DFT results

Crystal  Symmetry  Case  Method  Remark  Result
LaTi2Zn9  R-3m  -  DFT-PBEsol  -  density of states within about 0.4 eV of the Fermi level 0.591 states/eV per atom; spin polarisation near the Fermi level -10.87 %; shear modulus (Hill average) 57.23 GPa; Young's modulus (Hill average) 144.2 GPa; elastic constant C11 173.5 GPa; elastic constant C12 62.24 GPa
PtTa2Se6  -  neutral Pt antisite on the Se site (PtSe) (site 2 of 3) in a sheet, periodic cell with 27 atoms  DFT-r2SCAN  -  density of states within about 0.4 eV of the Fermi level 0.154 states/eV per atom
Sr2MgPt4Ga3  P-4m2  neutral Pt antisite on the Mg site (PtMg), periodic cell with 40 atoms  DFT-HSE06  -  density of states within about 0.4 eV of the Fermi level 0.359 states/eV per atom
ordered Hf0.75Ti0.25Se1.5Te0.5  P2/m  -  r2SCAN+D3(BJ)  -  density of states within about 0.4 eV of the Fermi level 0.252 states/eV per atom
CaPtP  P-6m2  -  vdW-DF3-opt2  -  density of states within about 0.4 eV of the Fermi level 0.422 states/eV per atom
Pd3S  Cmcm  Sb at the Pd position (SbPd) (10-fold site), 4.17% Sb doping  DFT-r2SCAN  -  density of states within about 0.4 eV of the Fermi level 0.515 states/eV per atom
Sc2AsO  R-3m  Ga substituting for As, 1 in 7  DFT (LDA)  -  density of states within about 0.4 eV of the Fermi level 0.470 states/eV per atom
Ti2FeIr2CuAl2  P-4m2  -  vdW-DF3-opt1  -  density of states within about 0.4 eV of the Fermi level 0.564 states/eV per atom
PtCuZn3  C2/c  -  r2SCAN+SOC  -  density of states within about 0.4 eV of the Fermi level 0.281 states/eV per atom
WTiMo2Se8  Cm  S at the Se position (SSe) (site 4 of 8), on 1 of 16 sublattice sites  GFN1-xTB (tight binding)  doubtful: it relaxed to a cell whose proportions differ from the given one's by over 8%  density of states within about 0.4 eV of the Fermi level 0.473 states/eV per atom
MnPdNiAu  I-4m2  Zn substituting for Ni, 1 in 8  DFT-PBEsol  -  density of states within about 0.4 eV of the Fermi level 0.809 states/eV per atom; spin polarisation near the Fermi level 1.09 %; net spin moment of the cell 0.330 μB; largest spin moment on one atom 3.748 μB
Heusler LiNi2Ge  Fm-3m  Au substituting for Ni, 1 in 16  AM05  -  density of states within about 0.4 eV of the Fermi level 0.581 states/eV per atom
SnSi3C  Cm  -  DFT-r2SCAN  -  density of states within about 0.4 eV of the Fermi level 0.145 states/eV per atom
SnGe4Si  P1  -  DFT-HSE06  -  density of states within about 0.4 eV of the Fermi level 0.015 states/eV per atom
Hf2FeSi2  C2/m  -  DFT (LDA)  -  density of states within about 0.4 eV of the Fermi level 0.575 states/eV per atom
Zr3Co2In3  P31m  neutral Co vacancy (VCo), periodic cell with 24 atoms  r2SCAN+rVV10  -  density of states within about 0.4 eV of the Fermi level 0.574 states/eV per atom
Co2Si-type Pd2Sn  -  Bi at the Sn position (BiSn), on 1 of 8 sublattice sites  DFT-r2SCAN  -  density of states within about 0.4 eV of the Fermi level 0.361 states/eV per atom
ordered Cs0.5K1.5MgPb  Pm  Na at the Mg position (NaMg), on 1 of 8 sublattice sites  DFT-PBEsol  -  density of states within about 0.4 eV of the Fermi level 0.545 states/eV per atom
TaRuPtPd  Pmmm  neutral Ta vacancy (VTa), periodic cell with 32 atoms  BEEF-vdW  -  density of states within about 0.4 eV of the Fermi level 0.844 states/eV per atom
Zr5S8  C2/m  neutral Zr vacancy (VZr) (site 1 of 3), periodic cell with 26 atoms  DFT-PBEsol  -  density of states within about 0.4 eV of the Fermi level 0.350 states/eV per atom
TiSnS2Se2  Cm  -  r2SCAN+SOC  doubtful: the average over energy may be far from the value at the Fermi level itself, and can even change the other way  density of states within about 0.4 eV of the Fermi level 0.180 states/eV per atom
BaIr2  P4_332  neutral O interstitial defect (O_i), periodic cell with 24 atoms  AM05  -  density of states within about 0.4 eV of the Fermi level 0.594 states/eV per atom
WMn2  P6_3/mmc  Co at the Mn position (CoMn) (site 1 of 2), 12.5% Co doping  vdW-DF3-opt2  -  density of states within about 0.4 eV of the Fermi level 1.107 states/eV per atom
SrCa5Ag6  P2/m  neutral Sr antisite on the Ca site (SrCa) (site 3 of 3), periodic cell with 24 atoms  optB88-vdW  -  density of states within about 0.4 eV of the Fermi level 0.679 states/eV per atom